Computed values

CoAl2 (Fm-3m)
functional: LDA
single-crystal elastic constant C44: 50.47 GPa
isotropic Poisson ratio (VRH): 0.316
longitudinal wave speed cL in a polycrystal: 6.808 km/s
speed of sound (shear waves, polycrystal): 3.533 km/s
elastic Debye temperature θD: 486.1 K

In2Al2NSb3 (P-4m2)
functional: PET-OMAD-S (machine-learned potential)
compression modulus: 60 GPa

rhombohedral InGa4PAs4 (R3m), at 2 GPa
functional: evGW0@r2SCAN
computed Eg (direct): 1.311 eV

trigonal PbSi5C4Ge2 (P3m1)
functional: r2SCAN
ΔEf: 0.4 eV/atom

orthorhombic Nb2VIr (Ama2)
functional: PET-MAD-S 1.6 (machine-learned potential)
shear modulus (VRH average): 85.04 GPa
Young's modulus (Voigt–Reuss–Hill average): 222.3 GPa
highest phonon frequency at q = 0 for the cell used in the calculation: 298.9 cm⁻¹
mixing energy relative to Nb3Ir and V3Ir in the Pm-3n structure: 48.31 meV atom⁻¹
isotropic Poisson ratio (VRH): 0.307
longitudinal wave speed cL in a polycrystal: 5.235 km/s

tetragonal BaCd3Te4 (P4/mmm), on the lattice of BaCa3Te4
functional: r2SCAN+D4
electronic density of states near the Fermi level (within about 0.2 eV): 0.401 states/eV per atom

SrCu2Te2 (I4/mmm), -1.2% uniaxial strain along [100]
functional: HSE12s+SOC
volume: 25 Å³ per atom

trigonal Mg2SeI2 (P-3m1)
functional: rev-vdW-DF2
lowest Γ-point phonon frequency excluding acoustic modes (imaginary reported as negative): 47.04 cm⁻¹
directionally averaged lattice thermal conductivity κL at room temperature: 2.264 W/m-K
lattice contribution to the thermal conductivity normal to the c axis at room temperature: 3.084 W/m-K
directionally averaged lattice thermal conductivity at room temperature without isotope scattering: 2.270 W/m-K

rhombohedral NaBiTe2 (R-3m)
functional: r2SCAN
volume: 33 Å³ per atom

TaNi2As2 (P-3m1), on the lattice of HfNi2As2
functional: HSE06
electronic density of states near the Fermi level (within about 0.2 eV): 0.319 states/eV per atom

Pd4Mg3Al (I4/mmm)
functional: HISS+SOC
computed VBM–CBM gap: 0.0 eV

orthorhombic BaPbLu4O8 (Amm2)
functional: HSE06
computed VBM–CBM gap: 4.1 eV

tetragonal ordered AgCl0.75Br0.25 (I-42m), +0.75% uniaxial strain along [001]
functional: PBEsol
computed Eg (direct): 0.993 eV

Heusler YPd2Sn, at 7.5 GPa
functional: HSEsol
electronic density of states near the Fermi level (within about 0.2 eV): 0.391 states/eV per atom
mean magnitude of the group velocity on the Fermi surface: 6.220 10⁵ m/s

orthorhombic ordered InAs0.25Sb0.75 (Pmm2), -1% biaxial strain in the (001) plane
functional: PBEsol
volume: 33 Å³ per atom

tetragonal PtLi2In (P4/mmm)
functional: r2SCAN
ΔEf: -0.5 eV/atom

Cd3MgS2Te2 (R3m)
functional: BEEF-vdW
computed VBM–CBM gap: 0.2 eV

PbZn4Se5 (Imm2)
functional: PBEsol
computed Eg (direct): 1.509 eV

KRbNa2S2 (P4mm)
functional: HSE06
computed VBM–CBM gap: 3.4 eV

cubic LaNi4Cu (F-43m)
functional: LDA
volume: 13 Å³ per atom

Sb4Se3Te3 (Cm)
functional: PET-OMat-S+D3(BJ) (machine-learned potential)
volume: 29 Å³ per atom

orthorhombic ZnYAl4 (Immm)
functional: WC
remark: doubtful: it includes the strain energy of another functional's geometry
ΔEf: -0.2 eV/atom

SrAu2Ga (R-3m)
functional: SCAN
computed VBM–CBM gap: 0.0 eV

orthorhombic ZrVC (Cmmm), on the lattice of TiVC
functional: r2SCAN-L
electronic density of states near the Fermi level (within about 0.2 eV): 0.520 states/eV per atom